[r2SCAN meta-GGA] Ag interstitial in a-SiOCN with 11% H, charge 0, mean over cells' lowest sites (remark: the glass is a bond-switching model): Bader charge of Ag = 0.08 e, total spin moment of the cell = 1 Bohr magnetons
[r2SCAN meta-GGA] Ag atom occupying an Ni site in amorphous Ni60Nb40, mean over sites (remark: a learned potential made the glass): Bader charge of Ag = -0.70 e, Bader atomic volume of Ag = 17.1 Å3, magnetic moment of Ag = 0 Bohr magnetons, first-neighbour distance of the Ag atom = 2.48 Å
[r2SCAN meta-GGA] Ag on Ni's site in amorphous Ni55W45, mean over sites (remark: a learned potential made the glass): Bader charge of Ag = -0.45 e, Bader atomic volume of Ag = 14.8 Å3, magnetic moment of Ag = 0 Bohr magnetons, first-neighbour distance of the Ag atom = 2.44 Å
[r2SCAN meta-GGA] AlSc [Pm-3m], vacancy-assisted Ag migration, on Al's site, paired with a vacancy of Al: Bader charge on Ag in the most stable configuration = -1.40 e, Ag magnetic moment in the lowest-energy configuration = 0 Bohr magnetons, relaxation volume Ω_rel of the lowest-energy state = 0.8 Å3, closest Ag-Sc contact in the lowest-energy structure = 2.90 Å, closest Ag-Al contact in the lowest-energy structure = 3.32 Å
[r2SCAN meta-GGA] titanium monosilicide (TiSi) [Pnma], Ag_i diffusion, axes b < c < a: Bader charge on Ag at the saddle point = -0.96 e, μ(Ag) at the transition state = 0 Bohr magnetons, transition-state relaxation volume = 27.5 Å3, shortest Ag-Si interatomic distance at the saddle point = 2.26 Å, shortest Ag-Ti interatomic distance at the saddle point = 2.27 Å